At the PBEsol level, a (110) slab of SrLa4Ag5 (≈8 Å thick, Ag → Au substitution at the outermost Ag sites) shows a work function of 2.92 eV. At the r²SCAN+SOC level, the (0 1 0) face of Ca3YHf2As6 (C2/m, #12) (slab thickness = 11.9 Å) shows a work function of 4.65 eV. At the r2SCAN level, the (3 1 1) face of CaF2-type PtAl2 (slab thickness = 3.6 Å) shows a work function of 4.29 eV. According to LDA, a (111) slab of YbPb3 (≈8 Å thick, Pb → Sn substitution at the outermost Pb sites) has a work function of 3.96 eV. At the r2SCAN level, the (1 1 0) face of Pt5Ni4 (I4/mmm, #139) (slab thickness = 11.3 Å) shows a work function of 5.35 eV. According to PBEsol, the (1 0 0) face of BaPt2Zn4 (P4_2/mnm, #136) (slab thickness = 11.8 Å) has a work function of 3.94 eV. At the PBEsol level, the (11-20) face of Nb4AlSiC2 (P-6m2, #187) (slab thickness = 4.7 Å) shows a work function of 3.91 eV. At the GAM level, the (110) surface of Ti2FeCoSb2 (I-42d) (4.1 Å film) (remark: doubtful) shows a work function of 3.82 eV.